At the RPBE on rescaled r²SCAN geometries level, a free-standing 1.28 nm thick (0001) film of WC [P-6m2] (9 atomic layers, both faces W-terminated, with 6.8 F atoms/nm² adsorbed in an ordered layer on the top face) (remark: not checked against measurements) shows an adsorption energy per F atom relative to ½ F$_2$ (negative = bound, no ZPE) of -3.45 eV.
At the RPBE on rescaled r²SCAN geometries level, an isolated 1.14 nm thick (110) slab of WSi$_2$ (tungsten disilicide) [I4/mmm, no. 139] (5-atomic-layer slab, ordered F adsorption on the top side at a coverage of 5.6 × 10¹⁴ atoms/cm²) (remark: not checked against measurements) shows an adsorption energy per F atom relative to ½ F$_2$ (negative = bound, no ZPE) of -3.46 eV.
According to DFT (r2SCAN), an isolated 0.67 nm thick (100) slab of NbP (niobium phosphide) [I4$_1$md, no. 109] (4-atomic-layer slab, ordered F adsorption on the top side at a coverage of 2.6 × 10¹⁴ atoms/cm²) (remark: not checked against measurements) has an adsorption energy per F atom relative to ½ F$_2$ (negative = bound, no ZPE) of -5.18 eV.